DFT results

monoclinic ZrO₂ [P2₁/c, no. 14], F_O–Y_Zr complex, charge +1, spin 1/2, on the O site with 3 Zr at a mean 2.09 Å, about C1 symmetry, nucleus: Zr with 7 O at 2.05 to 2.28 Å, 2.18 Å from the atom with the most spin
functional: PBEsol on HSE06 geometries
remark: the isotropic part lacks core polarization
axial hyperfine parameter b of ⁹¹Zr (defined by A∥ = a + 2b): 0.37 MHz